Simulation summary

Ga2SiSe [I-42d], (101) surface, ending in half a plane of Ga over Se by DFT-r2SCAN -> change in distance of the outermost Ga atoms from the slab midplane on relaxation -0.74 Å
ZrS3 [P21/m], (102) surface, ending in S over S, Zr, S, S, S and S by r2SCAN+rVV10 -> change in distance of the outermost S atoms from the slab midplane on relaxation -0.20 Å
(100) BiMnSnO6 surface [P42nm], top layer O, then 2 O, BiMnSn, 2 O, O, O and 2 O by DFT-r2SCAN -> change in distance of the outermost O atoms from the slab midplane on relaxation 0.08 Å
(110) Zn2InTaN4 surface [Pmn21], top layer In, then N by DFT-r2SCAN -> change in distance of the outermost In atoms from the slab midplane on relaxation -0.18 Å
V3S4 [C2/m], (20-1) surface, ending in S over VS by DFT-r2SCAN -> change in distance of the outermost S atoms from the slab midplane on relaxation 0.02 Å
(110) Ga2SbAs surface [I-42d], top layer Ga, then SbAs by r2SCAN+rVV10 -> change in distance of the outermost Ga atoms from the slab midplane on relaxation -0.52 Å
(14-50) Y6SbO12 surface [R-3], top layer 2 O, then Y6SbO8 by DFT-r2SCAN -> change in distance of the outermost O atoms from the slab midplane on relaxation -0.11 Å
(001) TmBi2O4Cl surface [P4/mmm], top layer a half-occupied layer of Cl, then Bi by DFT-r2SCAN -> change in distance of the outermost Cl atoms from the slab midplane on relaxation -0.34 Å
(210) NH4BPO4F surface [P213], top layer a half-occupied layer of F, then HB2O by DFT-r2SCAN -> change in distance of the outermost F atoms from the slab midplane on relaxation -0.32 Å
(10-10) Li2NbF6 surface [P-31m], top layer LiF2, then NbF2 by DFT-r2SCAN -> change in distance of the outermost F atoms from the slab midplane on relaxation -0.06 Å, change in distance of the outermost Li atoms from the slab midplane on relaxation -0.23 Å
(110) Mg6Pd surface [Cmcm], top layer Mg, then 2 Mg by DFT-r2SCAN -> change in distance of the outermost Mg atoms from the slab midplane on relaxation -0.44 Å
(001) monoclinic CsSnCl3 surface, top layer Cl, then Sn by r2SCAN+rVV10 -> change in distance of the outermost Cl atoms from the slab midplane on relaxation 0.07 Å
(100) LaRhSi surface [P213], top layer Rh, then La by DFT-r2SCAN -> change in distance of the outermost Rh atoms from the slab midplane on relaxation -0.04 Å
(100) Y3Rh surface [Pnma], top layer 2 Y, then Rh by DFT-r2SCAN -> change in distance of the outermost Y atoms from the slab midplane on relaxation -0.28 Å
(111) pyrite FeS2 surface [Pa-3], top layer 3 S, then S by DFT-r2SCAN -> change in distance of the outermost S atoms from the slab midplane on relaxation -0.19 Å
(0001) BaRu2O6 surface [P-31m], top layer a half-occupied layer of Ba, then 3 O by DFT-r2SCAN -> change in distance of the outermost Ba atoms from the slab midplane on relaxation -0.46 Å
La(H2PO2)3 [P-1], (101) surface, ending in H (out of H2O) over PO, H, H, H, HO (out of H2O) and PO by DFT-r2SCAN -> change in distance of the outermost H atoms from the slab midplane on relaxation 0.03 Å
(0001) DyCuSi surface [P63/mmc], top layer a half-occupied layer of Dy, then CuSi by DFT-r2SCAN -> change in distance of the outermost Dy atoms from the slab midplane on relaxation -0.32 Å
(211) BaPd2P4 surface [I4/mmm], top layer PdP, then P by DFT-r2SCAN -> change in distance of the outermost Pd atoms from the slab midplane on relaxation -0.33 Å, change in distance of the outermost P atoms from the slab midplane on relaxation -0.21 Å
(010) Rb3VO(CO3)(O2)2 surface [Cm], top layer Rb, then O by DFT-r2SCAN -> change in distance of the outermost Rb atoms from the slab midplane on relaxation -0.11 Å
(010) Ca2Al3Si4 surface [Cmc21], top layer 2 Si, then Al by DFT-r2SCAN -> change in distance of the outermost Si atoms from the slab midplane on relaxation -0.20 Å
(11-1) Hf5S8 surface [C2/m], top layer 2 S, then 2 Hf by DFT-r2SCAN -> change in distance of the outermost S atoms from the slab midplane on relaxation 0.09 Å
(111) CaTi2O5 surface [Pbam], top layer Ca, then 2 O by DFT-r2SCAN -> change in distance of the outermost Ca atoms from the slab midplane on relaxation -0.22 Å
(20-3) Ti3W surface [P21/m], top layer Ti3W, then Ti3W by DFT-r2SCAN -> change in distance of the outermost W atoms from the slab midplane on relaxation -0.16 Å